DFT results

r2SCAN + SOC run on rhombohedral Sr7Zr(BO3)6 (R-3, No. 148), electrons finished: Seebeck coefficient at 600 K and a carrier concentration of 1e+18 cm⁻³ = -658 uV/K, Seebeck coefficient at 600 K and a carrier concentration of 1e+19 cm⁻³ = -460 uV/K, Seebeck coefficient at 600 K and a carrier concentration of 1e+20 cm⁻³ = -265 uV/K, Seebeck coefficient at 600 K and a carrier concentration of 1e+21 cm⁻³ = -83 uV/K
r2SCAN + SOC run on cubic BaBiO3 (Fm-3m), electrons (remark: The undoped crystal's own electrons and holes change the coefficient by 10 μV/K or more up to 10²⁰ per cm³ at 300 K, up to 10²⁰ at 600 K and up to 10²⁰ at 900 K, and the second set's often at heavier doping and lower temperature too. Those values, of which some even have their sign reversed, hang on the overlap, and on giving electrons and holes the same relaxation time. r2SCAN can close a real gap. HSE06 gives these bands a gap of 0.26 eV) finished: Seebeck coefficient at 600 K and a carrier concentration of 1e+18 cm⁻³ = 1 uV/K, Seebeck coefficient at 600 K and a carrier concentration of 1e+19 cm⁻³ = -3 uV/K, Seebeck coefficient at 600 K and a carrier concentration of 1e+20 cm⁻³ = -39 uV/K, Seebeck coefficient at 600 K and a carrier concentration of 1e+21 cm⁻³ = -36 uV/K
HSE06 + SOC run on orthorhombic Ca2MgBiSb (Cmc2_1, No. 36), holes finished: Seebeck coefficient at 600 K and a carrier concentration of 1e+18 cm⁻³ = 276 uV/K, Seebeck coefficient at 600 K and a carrier concentration of 1e+19 cm⁻³ = 218 uV/K, Seebeck coefficient at 600 K and a carrier concentration of 1e+20 cm⁻³ = 98 uV/K
HSE06 + SOC run on Mg2Cd3Se5 (I-4m2), electrons finished: Seebeck coefficient at 600 K and a carrier concentration of 1e+18 cm⁻³ = -351 uV/K, Seebeck coefficient at 600 K and a carrier concentration of 1e+19 cm⁻³ = -167 uV/K, Seebeck coefficient at 600 K and a carrier concentration of 1e+20 cm⁻³ = -50 uV/K